{"formula": "IrTiO4", "sg": "No. 65", "case": "(1 0 0) surface plane, 12.8 Å thick film", "xc": "DFT (PBE)", "vacuum work function [eV]": 5.8}
{"formula": "molybdenum diphosphide", "sg": "No. 12", "case": "(1 0 0) surface plane, 14.7 Å thick film", "xc": "DFT (r2SCAN)", "vacuum work function [eV]": 4.7}
{"formula": "marcasite-type FeSe2", "sg": "Pnnm", "case": "(100) surface, 16.5 Å film", "xc": "DFT (PBEsol)", "vacuum work function [eV]": 5.0}
{"formula": "L12 FeNi3", "case": "(1 1 1) surface plane, 4.0 Å thick film", "xc": "DFT (PBE)", "vacuum work function [eV]": 5.0}